DFT results

Task: estimate the DFT-PBEsol result for the point defect N_i in 3C-silicon carbide (+1 charge state with 2 unpaired e⁻) (remark: from a small supercell, whose images affect the defect strongly).
Answer: shortest N–C interatomic distance 1.33 Å, bond-stretching force constant k between N and its nearest C neighbor 42.1 eV/Å², d(N–Si) for the 2 closest Si atoms 1.76 Å and N–Si stretching force constant for the 2 nearest Si neighbors 14.4 eV/Å²